Computed values

Q: What does DD-RSH-CAM give for Zr on Cd's site in wurtzite CdS [P63mc]?
A: The distance from the Zr atom to its nearest neighbour, S (charge +2) is 2.42 Å, the displacement of the Zr atom from the lattice site (charge +2) is 0.04 Å, the distance from the Zr atom to its nearest neighbour, S (charge +1) is 2.48 Å and the displacement of the Zr atom from the lattice site (charge +1) is 0.06 Å.